Calculated properties

O vacancy plus F close to the interface between monoclinic-phase HfO2(001) and amorphous SiO2, 0.2 Å inside the m-HfO2 layer, measured from interface 1 by TASK (remark: one site in one model; a metastable level in HSE06; the defect moves or rebonds away from this site; includes a wider rearrangement of the stack; its depth differs with its charge; the same calculation in HSE06 missed its lab check) -> Fermi level above the monoclinic HfO2 VBM at which charge states +1 and 0 have equal formation energy 4.20 eV, Fermi level above the monoclinic HfO2 VBM at which charge states 0 and -1 have equal formation energy 4.30 eV